Calculated properties

- amorphous In-Ga-Zn-O (In:Ga:Zn = 1:3:6), O atom (of a hydroxyl; neighbours Zn at 1.94 Å (which has 4 O), Zn at 2.03 Å (5 O), Zn at 2.07 Å (4 O); H at 1.020 Å; 1.02 Å from the defect) at interstitial H (charge +1; as a hydroxyl; nearest metals Zn at 2.2 Å, Zn at 2.4 Å, Zn at 2.4 Å, Ga at 2.6 Å and Zn at 2.8 Å): r2SCAN meta-GGA (remark: such values missed their lab check; a learned potential made the glass; includes a lasting rearrangement of the glass) quadrupole coupling C_Q of ¹⁷O -2.62 MHz, field-gradient asymmetry η 0.44
- intermetallic Al3Ni (space group Pnma), nickel antisite on the aluminum site, Wyckoff multiplicity 4, site symmetry .m.: r²SCAN + dilute-defect thermodynamics (remark: not checked against measurements) effective (Arrhenius) formation energy at 300 °C (stoichiometric crystal) 1.50 eV, effective (Arrhenius) formation energy at 300 °C (0.2 at.% excess Al) 3.00 eV, effective (Arrhenius) formation energy at 300 °C (0.2 at.% excess Ni) 0.39 eV
- Mo (molybdenum) (space group Im-3m), P randomly substituted for Mo, 12.0 for every 100 atomic sites of the perfect crystal: r²SCAN on PBEsol geometries density of states at the Fermi level 0.57 states/(eV atom)
- gas-phase reaction Zr(OMe)3(OiPr) → Zr(OMe)3 + OiPr: a collision-limit estimate on ωB97M(2)//PBE0-D3(BJ) (remark: not checked against measurements) log10 of an upper bound on the high-pressure rate constant in s⁻¹ (200 °C) -32.9, log10 of an upper bound on the high-pressure rate constant in s⁻¹ (300 °C) -23.6, log10 of an upper bound on the high-pressure rate constant in s⁻¹ (400 °C) -17.1